First-principles data

According to GGA-PBEsol, the (0 0 1) face of Ga (gallium) [Cmce, #64] (film 9.0 angstroms in thickness) has an average nearest-neighbor distance ⟨d_NN⟩ of 2.513 Å, a slab thickness d between the centres of the outermost atoms of 6.652 Å and a minimum distance between any two atoms of 2.509 Å. At the GGA-PBEsol level, W₂MoSi₆ (0 0 1) [C222, #21] (film 6.6 angstroms in thickness) shows an average nearest-neighbor distance ⟨d_NN⟩ of 2.521 Å, a slab thickness d between the centres of the outermost atoms of 4.511 Å and a minimum distance between any two atoms of 2.439 Å. At the GGA-PBEsol level, Sc₂InY₂N₅ (0 1 0) [Immm, #71] (film 7.0 angstroms in thickness) shows an average nearest-neighbor distance ⟨d_NN⟩ of 2.255 Å, a slab thickness d between the centres of the outermost atoms of 4.712 Å and a minimum distance between any two atoms of 2.200 Å. According to r2SCAN meta-GGA, cubic gallium antimonide (1 1 0) (film 8.8 angstroms in thickness) has an average nearest-neighbor distance ⟨d_NN⟩ of 2.643 Å, a slab thickness d between the centres of the outermost atoms of 7.088 Å and a minimum distance between any two atoms of 2.630 Å. According to GGA-PBE, the (100) surface of ZrTiO4 [C2/m] (5.2 Å film) has an average nearest-neighbor distance ⟨d_NN⟩ of 1.921 Å, a slab thickness d between the centres of the outermost atoms of 3.593 Å and a minimum distance between any two atoms of 1.817 Å. At the PBE+D3(BJ) level, an isolated sheet of MoReS₄ [C2/m, #12] (2L) shows an average nearest-neighbor distance ⟨d_NN⟩ of 2.387 Å, a thickness between the outermost atoms of 9.321 Å and a mean layer spacing of 6.035 Å. According to GGA-PBEsol, anti-Ruddlesden-Popper Sr₄Sb₂O (1 0 0) [I4/mmm, #139] (film 7.4 angstroms in thickness) has an average nearest-neighbor distance ⟨d_NN⟩ of 2.824 Å, a slab thickness d between the centres of the outermost atoms of 5.316 Å and a minimum distance between any two atoms of 2.420 Å. According to GGA-PBE, Ti₄InC₂Sb (112̄0) [P6̄m2, #187] (film 6.4 angstroms in thickness) has an average nearest-neighbor distance ⟨d_NN⟩ of 2.254 Å, a slab thickness d between the centres of the outermost atoms of 5.701 Å and a minimum distance between any two atoms of 1.999 Å. At the GGA-PBE level, CoNiTe₄ (101̄0) [P3̄m1, #164] (film 10.0 angstroms in thickness) shows an average nearest-neighbor distance ⟨d_NN⟩ of 2.508 Å, a slab thickness d between the centres of the outermost atoms of 8.650 Å and a minimum distance between any two atoms of 2.462 Å. According to PBE+D3(BJ), an isolated sheet of 1T-platinum diselenide [P3̄m1, #164] (5L) has an average nearest-neighbor distance ⟨d_NN⟩ of 2.523 Å, a thickness between the outermost atoms of 22.05 Å and a mean layer spacing of 4.863 Å. According to GGA-PBEsol, the (100) surface of HfTiO4 [C2/m] (18.1 Å film) has an average nearest-neighbor distance ⟨d_NN⟩ of 1.895 Å, a slab thickness d between the centres of the outermost atoms of 16.42 Å and a minimum distance between any two atoms of 1.713 Å. According to GGA-PBEsol, TaVO₄ (1 0 0) [Cmmm, #65] (film 6.6 angstroms in thickness) has an average nearest-neighbor distance ⟨d_NN⟩ of 1.877 Å, a slab thickness d between the centres of the outermost atoms of 6.030 Å and a minimum distance between any two atoms of 1.776 Å. According to GGA-PBEsol, TiNbRu₂ (1 1 0) [P4/mmm, #123] (film 8.6 angstroms in thickness) has an average nearest-neighbor distance ⟨d_NN⟩ of 2.604 Å, a slab thickness d between the centres of the outermost atoms of 6.738 Å and a minimum distance between any two atoms of 2.534 Å. According to GGA-PBE, Th2S3-type titanium(III) oxide (1 0 0) (film 7.9 angstroms in thickness) has an average nearest-neighbor distance ⟨d_NN⟩ of 1.963 Å, a slab thickness d between the centres of the outermost atoms of 7.975 Å and a minimum distance between any two atoms of 1.837 Å. At the GGA-PBEsol level, NiAs-type zirconium monotelluride (101̄0) (film 6.4 angstroms in thickness) shows an average nearest-neighbor distance ⟨d_NN⟩ of 2.884 Å, a slab thickness d between the centres of the outermost atoms of 5.486 Å and a minimum distance between any two atoms of 2.875 Å. At the GGA-PBEsol level, rocksalt lead selenide (1 1 0) (film 4.3 angstroms in thickness) shows an average nearest-neighbor distance ⟨d_NN⟩ of 2.816 Å, a slab thickness d between the centres of the outermost atoms of 1.958 Å and a minimum distance between any two atoms of 2.816 Å. According to DFT-LDA, BCT-zinc oxide (1 0 0) (film 11.1 angstroms in thickness) has an average nearest-neighbor distance ⟨d_NN⟩ of 1.880 Å, a slab thickness d between the centres of the outermost atoms of 8.776 Å and a minimum distance between any two atoms of 1.826 Å. At the rev-vdW-DF2 level, an isolated sheet of MoSeTe [P3m1, #156] (4L) shows an average nearest-neighbor distance ⟨d_NN⟩ of 2.610 Å, a thickness between the outermost atoms of 23.63 Å and a mean layer spacing of 6.686 Å. According to PBE+D3(BJ), an isolated sheet of tetragonal bismuth oxyiodide (3L) has an average nearest-neighbor distance ⟨d_NN⟩ of 2.692 Å, a thickness between the outermost atoms of 24.45 Å and a mean layer spacing of 9.136 Å. At the GGA-PBEsol level, the (110) surface of TiRuO4 [I41md] (9.3 Å film) shows an average nearest-neighbor distance ⟨d_NN⟩ of 1.858 Å, a slab thickness d between the centres of the outermost atoms of 9.076 Å and a minimum distance between any two atoms of 1.813 Å. At the GGA-PBE level, LuScP₂ (1 1 0) [P4/mmm, #123] (film 5.4 angstroms in thickness) shows an average nearest-neighbor distance ⟨d_NN⟩ of 2.659 Å, a slab thickness d between the centres of the outermost atoms of 2.972 Å and a minimum distance between any two atoms of 2.600 Å. According to GGA-PBEsol, a slab model of the (101̄0) surface of Ta₂NbN₃ (~14 Å thick, indexed on the ordered crystal's axes, outermost N replaced by C) has an average nearest-neighbor distance ⟨d_NN⟩ of 2.056 Å, a thickness between the outermost atoms of 12.55 Å and a distance from a substituent to the closest unsubstituted atom of the slab of 2.006 Å. At the r2SCAN meta-GGA level, the (100) surface of CoP [Pnma] (5.0 Å film) shows an average nearest-neighbor distance ⟨d_NN⟩ of 2.163 Å, a slab thickness d between the centres of the outermost atoms of 4.315 Å and a minimum distance between any two atoms of 2.154 Å. According to GGA-PBE, the (010) surface of TiMo2 [Fmmm] (4.6 Å film) has an average nearest-neighbor distance ⟨d_NN⟩ of 2.564 Å, a slab thickness d between the centres of the outermost atoms of 2.326 Å and a minimum distance between any two atoms of 2.504 Å.